DFT results

| Compound | Space group | Functional | Result |
|---|---|---|---|
| tetragonal MoZrO₄ | #141 | r²SCAN+U | Vzz(Zr) 1.42 ×10²¹ V/m²; EFG asymmetry (Zr) 0.00; Zr NQCC (absolute value) 6.04 MHz; highest NQR transition frequency for Zr 1.81 MHz; Vzz(Mo) -1.70 ×10²¹ V/m²; EFG asymmetry (Mo) 0.00 |
| triclinic C₁₃H₁₂CrO₅ | #2 | r²SCAN+rVV10 | Vzz(Cr) 3.33 ×10²¹ V/m²; EFG asymmetry (Cr) 0.33; Cr NQCC (absolute value) 12.1 MHz; highest NQR transition frequency for Cr 6.14 MHz |
| LaMgCu17 | R3m | r²SCAN | Vzz(La) 2.81 ×10²¹ V/m²; EFG asymmetry (La) 0.00; La NQCC (absolute value) 14.0 MHz; highest NQR transition frequency for La 2.99 MHz; Vzz(Mg) 0.15 ×10²¹ V/m²; EFG asymmetry (Mg) 0.00 |
| MnInHfS3 | Cmcm | r²SCAN | Vzz(Mn) -5.08 ×10²¹ V/m²; EFG asymmetry (Mn) 0.25; Mn NQCC (absolute value) 40.5 MHz; highest NQR transition frequency for Mn 12.0 MHz; Vzz(In) -7.95 ×10²¹ V/m²; EFG asymmetry (In) 0.66 |